First-principles data

Formula	Case	Method	Remark	Total energy with respect to the polar structure [meV per 8-atom cell]
monolayer of TiOCl2 isostructural with NbOI2	antipolar ordering by rows (alternate rows reversed), polar-phase lattice	r²SCAN+rVV10	not checked against measurements	-1.6